Calculated properties

amorphous HfO$_2$ surface bearing 6.7 OH groups per nm², (cyclopentadienyl)tris(dimethylamido)hafnium adsorbed on a full inhibitor layer of benzenethiol (bound by PhSH + OH* → C6H5S* + H2O; 4.2 per nm²), 1.19 nm² cell by transition-state theory on HSE06-D3(BJ)//r²SCAN+rVV10 (remark: not checked against measurements; one patch of a glass that a learned potential made; with estimated vibrations) → Arrhenius desorption activation energy of the intact molecule at 250 °C 0.77 eV, log10 k$_{des}$ (k$_{des}$ in s⁻¹) for desorption of the intact molecule at 150 °C 9.9, log10 k$_{des}$ (k$_{des}$ in s⁻¹) for desorption of the intact molecule at 250 °C 11.7, log10 k$_{des}$ (k$_{des}$ in s⁻¹) for desorption of the intact molecule at 350 °C 12.8
amorphous SiO$_2$ surface bearing 4.1 OH groups per nm², bis(tert-butylimido)bis(dimethylamido)molybdenum adsorbed on a full inhibitor layer of butylphosphonic acid (bound by BuPO3H2 + OH* → PC4H10O3* + H2O; 3.4 per nm²), less one molecule per cell,, 1.45 nm² cell by transition-state theory on ωB97M-V//r²SCAN+rVV10 (remark: not checked against measurements; one patch of a glass that a learned potential made; the slab has a lower form; with estimated vibrations) → Arrhenius desorption activation energy of the intact molecule at 250 °C 1.10 eV, log10 k$_{des}$ (k$_{des}$ in s⁻¹) for desorption of the intact molecule at 150 °C 6.6, log10 k$_{des}$ (k$_{des}$ in s⁻¹) for desorption of the intact molecule at 250 °C 9.1, log10 k$_{des}$ (k$_{des}$ in s⁻¹) for desorption of the intact molecule at 350 °C 10.8
Ru(0001) (clean surface), TiCl4 adsorbed on a full inhibitor layer of (dimethylamino)trimethylsilane (bound by SiMe3(NMe2) → SiC5H14N* + ½ H2; 1.9 per nm²), less one molecule per cell,, 1.57 nm² cell by transition-state theory on r²SCAN+rVV10 (remark: not checked against measurements; with estimated vibrations) → Arrhenius desorption activation energy of the intact molecule at 250 °C 3.64 eV, log10 of the desorption prefactor of the molecularly adsorbed species in s⁻¹ at 250 °C 17.5, log10 k$_{des}$ (k$_{des}$ in s⁻¹) for desorption of the intact molecule at 150 °C -25.8, log10 k$_{des}$ (k$_{des}$ in s⁻¹) for desorption of the intact molecule at 250 °C -17.5, log10 k$_{des}$ (k$_{des}$ in s⁻¹) for desorption of the intact molecule at 350 °C -11.9
amorphous Al$_2$O$_3$ surface bearing 7.2 OH groups per nm², MoCl5 adsorbed on a full inhibitor layer of acetic acid (bound by AcOH + OH* → C2H3O2* + H2O; 5.4 per nm²), 1.11 nm² cell by transition-state theory on optB88-vdW//r²SCAN+rVV10 (remark: not checked against measurements; one patch of a glass that a learned potential made; the reference layer relaxed to a lower form; the slab has a lower form; with estimated vibrations) → Arrhenius desorption activation energy of the intact molecule at 400 °C 1.14 eV, log10 k$_{des}$ (k$_{des}$ in s⁻¹) for desorption of the intact molecule at 250 °C 8.4, log10 k$_{des}$ (k$_{des}$ in s⁻¹) for desorption of the intact molecule at 400 °C 10.9, log10 k$_{des}$ (k$_{des}$ in s⁻¹) for desorption of the intact molecule at 550 °C 12.4
W(110) (clean surface), MoO2Cl2 adsorbed on a full inhibitor layer of (dimethylamino)trimethylsilane (bound by SiMe3(NMe2) → SiC5H14N* + ½ H2; 2.0 per nm²), 1.48 nm² cell by transition-state theory on r²SCAN+rVV10 (remark: not checked against measurements; with estimated vibrations) → Arrhenius desorption activation energy of the intact molecule at 400 °C 1.82 eV, log10 of the desorption prefactor of the molecularly adsorbed species in s⁻¹ at 400 °C 18.0, log10 k$_{des}$ (k$_{des}$ in s⁻¹) for desorption of the intact molecule at 250 °C 0.5, log10 k$_{des}$ (k$_{des}$ in s⁻¹) for desorption of the intact molecule at 400 °C 4.4, log10 k$_{des}$ (k$_{des}$ in s⁻¹) for desorption of the intact molecule at 550 °C 6.9
bare TiN(100) surface, WF6 adsorbed on a full inhibitor layer of acetylacetone (enol) (bound by Hacac → C5H7O2* + ½ H2; 3.4 per nm²), 1.78 nm² cell by transition-state theory on r²SCAN+rVV10 (remark: not checked against measurements; each molecule is taken to wait as the bound ion; its electronic state is in doubt; the adsorbed precursor is ionized, so this holds only at about one per cell; with estimated vibrations) → Arrhenius desorption activation energy of the intact molecule at 400 °C 1.15 eV, log10 of the desorption prefactor of the molecularly adsorbed species in s⁻¹ at 400 °C 15.5, log10 k$_{des}$ (k$_{des}$ in s⁻¹) for desorption of the intact molecule at 250 °C 4.3, log10 k$_{des}$ (k$_{des}$ in s⁻¹) for desorption of the intact molecule at 400 °C 6.8, log10 k$_{des}$ (k$_{des}$ in s⁻¹) for desorption of the intact molecule at 550 °C 8.4
Mo(110) (clean surface), tricarbonyl(cycloheptatriene)molybdenum adsorbed on a full inhibitor layer of (dimethylamino)trimethylsilane (bound by SiMe3(NMe2) → SiC5H14N* + ½ H2; 2.0 per nm²), less one molecule per cell,, 1.54 nm² cell by transition-state theory on optB88-vdW//r²SCAN+rVV10 (remark: not checked against measurements; the adsorbed molecule has taken so much charge that it has all but reacted; with estimated vibrations) → Arrhenius desorption activation energy of the intact molecule at 250 °C 5.11 eV, log10 k$_{des}$ (k$_{des}$ in s⁻¹) for desorption of the intact molecule at 150 °C -39.5, log10 k$_{des}$ (k$_{des}$ in s⁻¹) for desorption of the intact molecule at 250 °C -27.9, log10 k$_{des}$ (k$_{des}$ in s⁻¹) for desorption of the intact molecule at 350 °C -20.0
β-Si$_3$N$_4$(0001) slab carrying 6.0 OH and 6.0 NH surface groups per nm², tetrakis(dimethylamido)molybdenum adsorbed, 1.50 nm² cell by transition-state theory on HSE06-D3(BJ)//r²SCAN+rVV10 (remark: not checked against measurements; the slab has a lower form) → Arrhenius desorption activation energy of the intact molecule at 250 °C 0.88 eV, log10 k$_{des}$ (k$_{des}$ in s⁻¹) for desorption of the intact molecule at 150 °C 7.3, log10 k$_{des}$ (k$_{des}$ in s⁻¹) for desorption of the intact molecule at 250 °C 9.4, log10 k$_{des}$ (k$_{des}$ in s⁻¹) for desorption of the intact molecule at 350 °C 10.7, log10 k$_{des}$ (k$_{des}$ in s⁻¹) for desorption of the intact molecule at 450 °C 11.7
Cu(111) (clean surface), HfCl4 adsorbed on a full inhibitor layer of acetylacetone (enol) (bound by Hacac → C5H7O2* + ½ H2; 2.7 per nm²), 1.48 nm² cell by transition-state theory on r²SCAN+rVV10 (remark: not checked against measurements; the inhibitors move aside, over an unknown barrier; with estimated vibrations) → Arrhenius desorption activation energy of the intact molecule at 250 °C 2.09 eV, log10 of the desorption prefactor of the molecularly adsorbed species in s⁻¹ at 250 °C 16.8, log10 k$_{des}$ (k$_{des}$ in s⁻¹) for desorption of the intact molecule at 150 °C -8.1, log10 k$_{des}$ (k$_{des}$ in s⁻¹) for desorption of the intact molecule at 250 °C -3.3, log10 k$_{des}$ (k$_{des}$ in s⁻¹) for desorption of the intact molecule at 350 °C -0.1
disordered RuO$_2$ layer on Ru(0001), with 3.8 OH per nm² (a model of ruthenium's native oxide), tricarbonyl(trimethylenemethane)ruthenium adsorbed on a full inhibitor layer of aniline (bound by aniline + OH* → C6H6N* + H2O; 3.8 per nm²), less one molecule per cell,, 1.57 nm² cell by transition-state theory on rev-vdW-DF2//r²SCAN+rVV10 (remark: not checked against measurements; its electronic state is in doubt; one patch of a glass that a learned potential made; with estimated vibrations) → Arrhenius desorption activation energy of the intact molecule at 250 °C 0.67 eV, log10 k$_{des}$ (k$_{des}$ in s⁻¹) for desorption of the intact molecule at 150 °C 9.6, log10 k$_{des}$ (k$_{des}$ in s⁻¹) for desorption of the intact molecule at 250 °C 11.1, log10 k$_{des}$ (k$_{des}$ in s⁻¹) for desorption of the intact molecule at 350 °C 12.1
NH$_2$/NH$_3$-terminated AlN(0001), with NH$_2$ on 3/4 and NH$_3$ on 1/4 of the topmost Al atoms, bis(cyclopentadienyl)dihydridomolybdenum adsorbed, 1.00 nm² cell by transition-state theory on HSE06-D3(BJ)//r²SCAN+rVV10 (remark: not checked against measurements; the polar slab has an unscreened field) → Arrhenius desorption activation energy of the intact molecule at 250 °C 0.63 eV, log10 k$_{des}$ (k$_{des}$ in s⁻¹) for desorption of the intact molecule at 150 °C 9.4, log10 k$_{des}$ (k$_{des}$ in s⁻¹) for desorption of the intact molecule at 250 °C 10.8, log10 k$_{des}$ (k$_{des}$ in s⁻¹) for desorption of the intact molecule at 350 °C 11.8, log10 k$_{des}$ (k$_{des}$ in s⁻¹) for desorption of the intact molecule at 450 °C 12.5
amorphous Ta$_2$O$_5$ surface bearing 4.7 OH groups per nm², MoOCl4 adsorbed, 1.27 nm² cell by transition-state theory on HSE06-D3(BJ)//r²SCAN+rVV10 (remark: not checked against measurements; includes a surface proton's move; one patch of a glass that a learned potential made; the slab has a lower form) → Arrhenius desorption activation energy of the intact molecule at 250 °C 1.72 eV, log10 k$_{des}$ (k$_{des}$ in s⁻¹) for desorption of the intact molecule at 150 °C -3.2, log10 k$_{des}$ (k$_{des}$ in s⁻¹) for desorption of the intact molecule at 250 °C 0.8, log10 k$_{des}$ (k$_{des}$ in s⁻¹) for desorption of the intact molecule at 350 °C 3.4, log10 k$_{des}$ (k$_{des}$ in s⁻¹) for desorption of the intact molecule at 450 °C 5.3
amorphous MoO$_3$ with 4.1 × 10¹⁴ OH/cm² (model of Mo native oxide), tricarbonyl(trimethylenemethane)ruthenium adsorbed on a full inhibitor layer of (dimethylamino)trimethylsilane (bound by SiMe3(NMe2) + H* → SiC3H9* + C2H7N; 2.7 per nm²), less one molecule per cell,, 1.46 nm² cell by transition-state theory on HSE06-D3(BJ)//r²SCAN+rVV10 (remark: not checked against measurements; a structure isn't fully relaxed; one patch of a glass that a learned potential made; with estimated vibrations) → Arrhenius desorption activation energy of the intact molecule at 250 °C 0.67 eV, log10 k$_{des}$ (k$_{des}$ in s⁻¹) for desorption of the intact molecule at 150 °C 9.5, log10 k$_{des}$ (k$_{des}$ in s⁻¹) for desorption of the intact molecule at 250 °C 11.1, log10 k$_{des}$ (k$_{des}$ in s⁻¹) for desorption of the intact molecule at 350 °C 12.1